Calculated properties

PBEsol on r2SCAN+rVV10 geometries gives anatase TiO2 with 1 La for Ti and 1 Cl for O in 8 formula units (lowest arrangement found, stress-free, space group Cm, the ideal anatase cell's axes a ≤ b) (remark: not checked against measurements; the anatase cell is partly reconstructed; its symmetry isn't settled) a mean Born effective charge Z*_aa of La of 4.60 e, a mean Born effective charge Z*_bb of La of 4.39 e, a mean lanthanum Born dynamical charge along c of 4.33 e, a mean Born effective charge Z*_aa of Ti of 6.22 e, a mean Born effective charge Z*_bb of Ti of 5.17 e and a mean titanium Born dynamical charge along c of 5.32 e.

PBEsol on r2SCAN+rVV10 geometries gives perovskite-structured LaErO3 (Pnma structure fully optimized at 0 GPa, pseudocubic axes chosen so that a ≤ b ≤ c) (remark: not checked against measurements) a mean Born effective charge Z*_aa of La of 4.29 e, a mean Born effective charge Z*_bb of La of 4.29 e, a mean lanthanum Born dynamical charge along c of 3.75 e, a mean Born effective charge Z*_aa of Er of 3.95 e, a mean Born effective charge Z*_bb of Er of 3.95 e and a mean erbium Born dynamical charge along c of 3.86 e.

PBEsol on r2SCAN+rVV10 geometries predicts that perovskite-structured LaAlO3 (R-3c film in (111) orientation, strained +2% along both in-plane directions, a ≤ b ≤ c in the pseudocubic basis) (remark: not checked against measurements) has a mean Born effective charge Z*_aa of La of 4.40 e, a mean Born effective charge Z*_bb of La of 4.40 e, a mean lanthanum Born dynamical charge along c of 4.40 e, a mean Born effective charge Z*_aa of Al of 2.94 e, a mean Born effective charge Z*_bb of Al of 2.94 e and a mean aluminum Born dynamical charge along c of 2.94 e.

PBEsol on r2SCAN+rVV10 geometries gives perovskite-structured LaLuO3 (Pnma structure fully optimized at 0 GPa, pseudocubic axes chosen so that a ≤ b ≤ c) (remark: not checked against measurements) a mean Born effective charge Z*_aa of La of 3.81 e, a mean Born effective charge Z*_bb of La of 4.30 e, a mean lanthanum Born dynamical charge along c of 4.30 e, a mean Born effective charge Z*_aa of Lu of 3.79 e, a mean Born effective charge Z*_bb of Lu of 3.84 e and a mean lutetium Born dynamical charge along c of 3.84 e.

PBEsol on r2SCAN+rVV10 geometries predicts that an anatase TiO2 supercell of 8 formula units with 2 La substituting for Ti and 2 Cl for O (lowest-energy arrangement identified, zero stress, space group P-1, ideal anatase cell setting with a ≤ b) (remark: not checked against measurements; the anatase cell is probably only metastable; the anatase cell is partly reconstructed) has a mean Born effective charge Z*_aa of La of 4.52 e, a mean Born effective charge Z*_bb of La of 4.38 e, a mean lanthanum Born dynamical charge along c of 4.75 e, a mean Born effective charge Z*_aa of Ti of 5.13 e, a mean Born effective charge Z*_bb of Ti of 4.52 e and a mean titanium Born dynamical charge along c of 4.62 e.

PBEsol on r2SCAN+rVV10 geometries gives SrTiO3 perovskite (2 La_Sr + 1 Sr vacancy per 4 f.u.) (lowest arrangement found, stress-free, space group Amm2, pseudocubic axes a ≤ b ≤ c) (remark: not checked against measurements) a mean Born effective charge Z*_aa of La of 4.26 e, a mean Born effective charge Z*_bb of La of 4.49 e, a mean lanthanum Born dynamical charge along c of 3.84 e, a mean Born effective charge Z*_aa of Sr of 2.43 e, a mean Born effective charge Z*_bb of Sr of 2.53 e and a mean strontium Born dynamical charge along c of 2.70 e.